Q: What does DFT (PBE) give for a 2D slab of WSTe [P6_3mc] (3 layers) (remark: doubtful)?
A: The vacuum work function is 3.00 eV.

Q: What does DFT (PBE) give for a neutral vacancy on the Ag sublattice in AgHF2 [R-3m] (52-atom cell)?
A: The M_tot per cell is 1 μ_B and the largest single-site spin moment (m_max) is 0.076 μ_B.

Task: estimate the DFT (PBE) result for the (11-20) surface of PdNiBi2 [P-3m1] (6.3 Å film) (remark: doubtful: it includes the strain energy of another functional's geometry).
Answer: E_surf 0.84 J/m²

Q: What does DFT (PBEsol) give for a neutral vacancy on the N sublattice (next to 1 Al and 3 Y) in Y2AlN3 [R3] (24-atom cell, from the pure elements)?
A: The ΔEf is 4.09 eV.

Q: What does DFT (r2SCAN) give for 2H-SnS2 (under -2.4% of biaxial strain in the (0001) plane)?
A: The calculated maximum gap around the Fermi energy is 1.685 eV and the calculated ε(lowest unoccupied) − ε(highest occupied) is 1.685 eV.
As measured, unstrained SnS2 (2H, P-3m1) has a band gap of 2.2 eV (indirect).

Task: estimate the PBE0@PBE result for the (001) surface of La2CdSnO6 [P2_1/c] (9.0 Å film).
Answer: calculated energy gap 4.01 eV

Q: What does DFT (PBEsol) give for Mg3AlSi8 [R-3m]?
A: The E_form is 0.05 eV per atom.

Task: estimate the DFT (PBE) result for the (110) surface of CdTe (6.9 Å film).
Answer: calculated lowest direct band-gap energy E_dir 1.614 eV
When bulk CdTe (F-43m) is measured, the band gap is 1.56 eV (bulk).